Al6PAs5(100) slab in C2, film thickness 6.0 Å
functional: HSE06
electron affinity: 4.90 eV

Sc3Pd2Zn3 in P-62m, neutral native palladium interstitial (Pd_{i}), 24 atoms/cell
functional: PBEsol
density of states within about 0.4 eV of the Fermi level: 0.678 states/eV per atom

Sc3Pt2Zn9 in C2/m, neutral scandium-site vacancy (V_{Sc}) (next to 4 Pt and 12 Zn), vs. pure elements, 28 atoms/cell
functional: PBEsol
formation energy: 2.62 eV

MnCo2Ga8(110) slab in Cmmm, film thickness 12.8 Å
functional: PBEsol
density of states within about 0.2 eV of the Fermi level: 0.605 states/eV per atom
spin polarisation near the Fermi level: -19.91 %
largest spin moment on one atom: 1.620 μB

ScHfP2(110) slab in I4_1/amd, film thickness 7.4 Å
functional: r²SCAN+SOC
surface energy: 1.70 J/m²

Ti4AlSb in C2/m
functional: r²SCAN+SOC
volume: 17.3 Å³ per atom

PdWP2(10-10) slab in P6_3/mmc, film thickness 11.8 Å
functional: r2SCAN
work function: 4.86 eV

K4MgCdSn2 in P-6m2, rubidium dopant on a potassium site (next to 4 K, 3 Mg and 4 Sn), substitution level 1/16
functional: r2SCAN
substitution energy: 0.12 eV

CaAl2O4 (calcium monoaluminate) in P2_1/m, zirconium at the aluminum position (Zr_{Al}) (site 2 of 2), 1/8 substitution
functional: HSE06
lattice constant a: 5.665 Å
lattice constant b: 3.867 Å
lattice constant c: 7.111 Å
mean distance from the doped site to its 6 nearest neighbours: 2.096 Å
change in volume per atom: 5.876 %

ScNbAs in P4/nmm, titanium at the scandium position (Ti_{Sc}), 1/8 substitution
functional: PBEsol
substitution energy: 0.66 eV

NbAu4 in I4/m
functional: SevenNet-l3i5 (machine-learned potential)
bulk modulus: 149 GPa

ZnAlGaSiAs4 in I-4
functional: rVV10
mean electron effective mass: 0.05 electron masses

Ba2PtZn3Ga4 in P-4m2, neutral native barium interstitial (Ba_{i}), 30 atoms/cell
functional: PBEsol
density of states within about 0.4 eV of the Fermi level: 0.495 states/eV per atom

Cd3Zn5S5Se3 in Pm, phosphorus at the selenium position (P_{Se}) (next to 3 Cd and 1 Zn), 1/6 substitution
functional: r2SCAN
remark: doubtful: the moment doesn't fit the electron count, so bands are partly filled on this k-mesh
net spin moment of the cell: 0.777 μB
largest spin moment on one atom: 0.243 μB

Be2Zr in P6/mmm
functional: r²SCAN+D3(BJ)
volume: 13.4 Å³ per atom

CsCl-type ruthenium monosilicide, lithium at the ruthenium position (Li_{Ru}), 1/16 substitution
functional: r²SCAN+SOC
density of states within about 0.4 eV of the Fermi level: 0.183 states/eV per atom

MgMnPt2 in P4/mmm
functional: OFR2
remark: not the ground state
density of states within about 0.4 eV of the Fermi level: 0.306 states/eV per atom
spin polarisation near the Fermi level: -8.82 %
largest spin moment on one atom: 3.962 μB

SrCaMg2Hg4Al4 in C2/m
functional: MS0
remark: doubtful: it includes the strain energy of another functional's geometry
energy of mixing from CaMgHg2Al2 and SrMgHg2Al2 in the P-3m1 structure: 5.518 meV/atom

Ni5SnSe2 in I4/mmm, atomically thin sheet, 1-layer slab
functional: HSE06
work function: 5.05 eV

Al2B4As3PSb2 in Cm
functional: PET-OMAD-S (machine-learned potential)
shear modulus (Hill average): 56.84 GPa
Young's modulus (Hill average): 141.8 GPa
highest zone-centre vibration of the computed cell: 677.6 cm⁻¹
energy of mixing from AlB2P2Sb and AlB2As2Sb in the P3m1 structure: -21.93 meV/atom
Poisson's ratio (Hill average): 0.247
Vickers hardness (empirical estimate): 8.583 GPa

Sc4In3N7 in Imm2, arsenic at the nitrogen position (As_{N}) (site 3 of 7), 1/14 substitution
functional: r2SCAN
lattice constant a: 3.284 Å
lattice constant b: 4.679 Å
lattice constant c: 23.00 Å
mean distance from the doped site to its 6 nearest neighbours: 2.532 Å
change in volume per atom: 5.809 %

HoTiGe in P4/nmm
functional: PBEsol+DMFT
largest lasting moment of a d shell in the paramagnet: 0.324 μB
largest instantaneous moment of a d shell: 1.659 μB
mass enhancement of the quasiparticles: 1.225

MgY3Sc3Se8 in R-3m, neutral yttrium-site vacancy (V_{Y}), 30 atoms/cell
functional: PBEsol
density of states within about 0.4 eV of the Fermi level: 0.272 states/eV per atom

Te2Se in R3m
functional: vdW-DF-C09
formation energy: 0.02 eV per atom